According to DFT-PBEsol, Pd4SiP (P4/mmm) has a magnetic moment of 0.00 Bohr magnetons per atom. According to r2SCAN+rVV10, TlPbOF (Pmc21) has a magnetic moment of 0.00 Bohr magnetons per atom. At the r2SCANh level, Li2HgCdSb2 (P-4m2) shows a magnetic moment of 0.00 Bohr magnetons per atom. According to DFT-PBE, L12 La3In (Pm-3m) has a magnetic moment of 0.00 Bohr magnetons per atom.